| crystal | space group | system | method | remark | result |
|---|---|---|---|---|---|
| oxygen interstitial near the heterointerface of an amorphous Al2O3 film on amorphous InGa3Zn2O8 | - | 1.2 Å into the amorphous Al2O3 from interface 2, bonded to 1 Ga + 1 O + 1 Zn at charge +2, bonded to 2 Al + 1 Zn at charge -2 | DFT-HSE06 | one site in one model; the glass itself may hold the carrier; includes a wider rearrangement of the stack; not converged with the cell's size; this method missed its lab check; includes rebonding | ΔQ (0/-2) 12.8 amu^½ Å |
| the reaction Mo(EtCp)2* → Mo(cyclo[C(CHCH3)CHCHCHCH])(EtCp)* + H* on Mo(110) | - | - | harmonic transition-state theory on optB88-vdW//rev-vdW-DF2 | the same calculation in rev-vdW-DF2 missed its lab check on barriers | log10(k_f/s⁻¹) at 200 °C 7.7; log10(k_f/s⁻¹) at 300 °C 8.6; log10(k_f/s⁻¹) at 400 °C 9.3; log10 of the reverse rate coefficient in s⁻¹ per surface site at 300 °C, for unit coverages of the reacting species 3.7 |
| Ga/Ta co-substituted anatase TiO2 with 4 Ga and 4 Ta on the Ti sublattice per 8 f.u. | - | lowest arrangement found, stress-free, space group P2/c, the ideal anatase cell's axes a ≤ b | DFT-PBEsol | not checked against measurements | lattice parameter a 3.823 Å; b-axis length 3.823 Å; lattice parameter c 9.988 Å; unit-cell volume per formula unit (V/Z) 36.50 Å3; max(abs(α − 90°), abs(β − 90°), abs(γ − 90°)) 0.2 deg |
| Al/Ta co-substituted rutile TiO2 (1 Al and 1 Ta per 8 f.u., each replacing one Ti) | - | lowest arrangement found, (001) film at +2% biaxial strain, space group Cm, the ideal rutile cell's axes a ≤ b | DFT (LDA) | the same calculation in PBEsol on the r2SCAN+rVV10 structure missed its lab check | optical dielectric constant along the a axis 6.28; bb component of the electronic dielectric tensor 6.28; high-frequency relative permittivity parallel to the c axis 7.52 |
| isolated neutral Cr–Ag atom pair | - | lowest electronic state found | scalar-relativistic r²SCAN | - | energy of the HOMO with the atoms 2 Å apart -3.98 eV; energy of the HOMO with the atoms 2.2 Å apart -4.11 eV; energy of the HOMO with the atoms 2.4 Å apart -4.21 eV |
| amorphous Ga-Zn oxide (Ga:Zn = 5:1) | - | 13 O atoms (those within 4 Å of the defect) at interstitial H (charge -1; as H on metal; nearest metals Ga at 1.5 Å, Ga at 2.0 Å, Ga at 3.2 Å, Zn at 3.3 Å and Ga at 3.6 Å) | DFT-r2SCAN | not checked against measurements; a learned potential made the glass; usually not the lowest form at this charge; includes a lasting rearrangement of the glass; without the cell's charged background, about 0.2 eV higher per unit of positive charge | average defect-induced change in the initial-state O 1s binding energy of the same atoms -0.15 eV |
| Ba-substituted perovskite SrTiO3 (1 Ba on Sr sites per 4 formula units) | - | (111) film clamped to the lattice of SrRuO3, space group Pm, pseudocubic axes a ≤ b ≤ c, single domain at 0 K and fixed strain | DFT (LDA) | the same calculation in r2SCAN+rVV10 missed its lab check; functionals disagree on how polar it is; for one orientation of the dopants; seems to include a switch that may be irreversible; the cell is polar, so this may be a frozen ferroelectric's response; its symmetry isn't settled; r2SCAN+rVV10 missed a lab check of how strain shifts anatase's soft mode; omits the quantum motion that keeps real SrTiO3 non-polar | field-induced polarization perpendicular to the film at 1 MV/cm, for the softer field polarity 35.88 μC cm⁻²; volumetric energy storage density (ESD) at 1 MV/cm across the film thickness in the softer bias polarity 5.67 J/cm³ |
| reaction of the F⁻ anion with YF2(H2O)–OY(OH)2(H2O) (model compound for Y2O3) that cleaves the Y–O linkage in water | - | 3 further explicit waters, etchant at 1 mol/L, an alternative to the lowest path found, a path on which the metal first binds the new group | ωB97M-V/SMD//B3LYP-D4 | this method missed its lab check; the metal has fewer neighbors than in many solids, so may react far more easily than its film; the metal may hold too few waters; ωB97M-V's barriers on metals are below measured ones; forms with a further bridge, which can be much lower, were left out | Gibbs free energy of activation ΔG‡ at 25 °C for the greatest climb from the reactants or any previously reached minimum 49.3 kJ mol⁻¹ |
| amorphous InGaZnO_x (In/Ga/Zn molar ratio 3/1/1) | - | O atom (bonded to 4 In; 3.37 Å from the defect) at an O vacancy (charge +2; the missing O was bonded to 4 In; nearest metals In at 2.4 Å, Ga at 2.4 Å, In at 2.6 Å, In at 2.7 Å and In at 2.7 Å) | DFT-r2SCAN | not checked against measurements; a learned potential made the glass; the structure isn't a minimum in HSE06; without the cell's charged background, about 0.2 eV higher per unit of positive charge; with the core hole its sign may differ | initial-state O 1s core-level binding energy shift relative to the O average in the defect-free film -0.32 eV; O 1s BE shift (initial state only, same atom, defective minus pristine) 0.17 eV |
| amorphous-phase In2O3 | - | O atom (bonded to 4 In; 2.53 Å from the defect) at interstitial H (charge +1; as a hydroxyl; nearest metals In at 2.7 Å, In at 2.7 Å, In at 2.7 Å, In at 2.8 Å and In at 2.9 Å) | LAK on r²SCAN geometries | such values missed their lab check; a learned potential made the glass | C_Q (e²qQ/h) of ¹⁷O 2.04 MHz |
| HF2⁻-induced Si–N scission of Si(OSiH3)(NH2)2-NHSiH3 (SiON cluster model) in water | - | 3 further explicit waters, etchant at 1 mol/L, associative path | ωB97M-V/C-PCM//B3LYP-D4 | this method missed its lab check; in ωB97M-V/SMD it lies below a neighboring minimum, so is no barrier from that side | ΔG‡(TS2, H transfer) measured from the separated reactants at 25 °C 55.5 kJ mol⁻¹; TS3 free energy referenced to the free reactants (H transfer, 25 °C) 57.4 kJ mol⁻¹ |
| OH-covered Cu2O(100) (5.6 bridging OH per nm²), a model for native Cu oxide | - | reaction O-H* + Ru(C6H6)(chd) → O-Ru(chd)(C6H6·H)* (Ru(C6H6)(chd) = (benzene)(1,3-cyclohexadiene)ruthenium), 1.43 nm² cell | rev-vdW-DF2//r²SCAN+rVV10 | r2SCAN+rVV10 missed its lab check on barriers; a lower path may exist | surface reaction barrier starting from the adsorbed state 1.74 eV; TS energy relative to separated reactants 1.00 eV |
| HfO2:Dy (6.25 cat%) in the monoclinic P21/c phase with compensating V_O on 1.56% of sites | - | stress-free, one quasi-random Hf30Dy2O63 cell | r²SCAN+rVV10 | - | average Born effective charge of Dy 3.90 e; average Born effective charge of Hf 5.10 e; average Born effective charge of O -2.55 e |
| B2 GaRh | #221 | - | r²SCAN + Boltzmann transport with electron-phonon scattering | this method missed its lab check on Hall coefficients for a constant mean free path | ordinary Hall coefficient for ω_cτ ≪ 1 at 295 K (R_H < 0 for electrons) 1.41 ×10⁻¹⁰ m³/C; phonon-limited Hall mobility μ_H at 295 K 12 cm2/V·s |
| cubic CoSi2 | #225 | solute Ge atoms, rich limits set by the pure elements or spontaneous vacancies, ignoring other compounds | RPBE on r²SCAN geometries | not checked against measurements; a lower, disordered structure isn't counted; this route is in doubt | equilibrium interstitial diffusion activation energy Q in the Co-rich limit, measured from its lowest-energy site 4.51 eV; equilibrium interstitial diffusion activation energy Q in the Si-rich limit, measured from its lowest-energy site 3.90 eV |
| amorphous InGaZnO_x (In/Ga/Zn molar ratio 1/2/1) | - | In atom (with a share of the trapped electrons; neighbours O at 2.11, 2.13, 2.31 and 2.50 Å; nearest metal In at 2.92 Å; 2.64 Å from the defect) at interstitial H (charge -1; as a hydroxyl; nearest metals In at 2.5 Å, In at 2.6 Å, In at 2.6 Å, Ga at 2.9 Å and In at 3.0 Å) | DFT-r2SCAN | not checked against measurements; a learned potential made the glass; it may ionize in a larger cell; metals trap two of the electrons, and in HSE06 such forms are almost never as stable as charge +1; includes a lasting rearrangement of the glass; without the cell's charged background, about 0.2 eV higher per unit of positive charge; with the core hole its sign may differ | initial-state In 1s core-level binding energy shift relative to the In average in the defect-free film 0.27 eV; In 1s BE shift (initial state only, same atom, defective minus pristine) 0.24 eV |
| isolated neutral Be–Rb atom pair | - | lowest electronic state found, relative to the separate atoms | scalar-relativistic r²SCAN | not checked against measurements | interaction energy at a separation of 0.8 Å 94.38 eV; interaction energy at a separation of 0.9 Å 64.35 eV; interaction energy at a separation of 1 Å 43.95 eV; interaction energy at a separation of 1.1 Å 30.06 eV; interaction energy at a separation of 1.2 Å 20.70 eV; interaction energy at a separation of 1.3 Å 14.48 eV |
| PSG with a 1:8 P:Si atomic ratio (modeled as Si32P4O74) | - | reaction P-O + H2O → P-OH + H-O of one molecule with one P-O bond, lowest found in a search over such bonds | PBE0-D3(BJ) on r²SCAN+rVV10 geometries | barely checked against measurements; the glass is a bond-switching model; probably about 0.2 eV too low, to judge by coupled cluster on molecules; a higher saddle may lie on the way; the H passes by way of another atom | transition-state energy relative to the gas-phase molecule and pristine glass 0.84 eV |
| c-Si | - | complex of an Al substitutional and a Pt substitutional (Al_Si–Pt_Si), charge 0, spin 1/2, about C1 symmetry, nucleus: Si with 4 Si at 2.34 to 2.35 Å, 6.12 Å from the atom with the most spin, mean of 2 alike | r²SCAN on HSE06 geometries | - | Voronoi spin population of the atom 0.036 electrons |
| the gas-phase dissociative ionization e⁻ + AlCl(PH3) → AlCl⁺ + PH3 + 2 e⁻ | - | - | CCSD(T)//ωB97X-D3(BJ) | not checked against measurements | 0 K thermochemical threshold energy 9.32 eV |
| amorphous Al2O3 with 7.2×10¹⁴ OH/cm² | - | reaction OH* + HCOOH → O2CH* + H2O, 1.11 nm² cell | HSE06-D3(BJ)//r²SCAN+rVV10 | not checked against measurements; one patch of a glass that a learned potential made; the slab has a lower form | final-state energy with products adsorbed, relative to reactants at infinite separation -1.18 eV |
| Mo grown pseudomorphically on Au(111) | - | 3 monolayers | r²SCAN+rVV10 | - | surface work function 4.54 eV; shortest interfacial bond length to substrate Au 2.82 Å; q_Bader per atom (first layer) 0.30 e; surface-layer spin moment per atom, magnitude, from Hirshfeld analysis 0.00 Bohr magnetons; E_d − E_F of the surface layer -0.14 eV |
| amorphous In-Ga-Zn oxide (In:Ga:Zn = 2:2:1) | - | O atom (bonded to 5 In at 2.18 to 2.44 Å), defect-free, quenched sample 2 | r²SCAN with semicore states | such values missed their lab check; a learned potential made the glass | C_Q (e²qQ/h) of ¹⁷O 2.25 MHz |
| amorphous Sn-Zn oxide (Sn:Zn = 1:2) | - | - | DFT-r2SCAN | a learned potential made the glass; not checked against measurements | mean d_Sn-O (bond length) 2.078 Å; mean d_Zn-O (bond length) 2.019 Å; average number of nearest neighbors per Sn atom 5.72; average number of nearest neighbors per Zn atom 4.24; average number of nearest neighbors per O atom 3.55 |